Computed values

## ZnCd₃S₃Se (Amm2)
r2SCANh results
remark: doubtful: it includes the strain energy of another functional's geometry
ΔH_mix relative to Zn₄S₃Se (Amm2) and Cd₄S₃Se (Amm2): 7.851 meV/atom